Computed values

At the PET-OMat-S (machine-learned potential) level, AlIn (R$\bar{3}$m) (remark: doubtful: it relaxed to a cell whose proportions differ from the given one's by over 8%) shows a θ$_D$^el of 135.8 K.
According to PBE, NaCl-type manganese telluride (on the lattice of CrTe) has a θ$_D$^el of 245.8 K. Experimentally, unstrained MnTe (hexagonal, P63/mmc) has a Debye temperature of 160 K.
According to LDA, sodium chromite (NaCrO$_2$) (C2/m) has a θ$_D$^el of 678.0 K.
According to PET-OMat-S (machine-learned potential), Ge$_8$SiC (Imm2) has a θ$_D$^el of 376.0 K.
According to PET-OMAD-S (machine-learned potential), In$_3$As$_2$Sb (Cm) (Cm order with 50% unlike pairs) has a θ$_D$^el of 214.1 K.
According to PBEsol, Al$_2$Mn (Fm$\bar{3}$m) has a θ$_D$^el of 377.5 K.
At the MACE-MPA-0 (machine-learned potential) level, In3Al2P5 (Imm2) shows a θ$_D$^el of 356.8 K.
According to PBEsol, InAlN$_2$ (P3m1) has a θ$_D$^el of 515.5 K.
At the r2SCAN level, FeCo3 (Pm-3m) shows a θ$_D$^el of 421.4 K.
At the BLYP level, CaZrSb2 (R-3m) shows a θ$_D$^el of 249.9 K.
According to PBE, Na$_4$RuPtSb$_4$ (C2/m) has a θ$_D$^el of 175.1 K.
According to r2SCAN, Ga2AlN3 (Immm) has a θ$_D$^el of 842.4 K.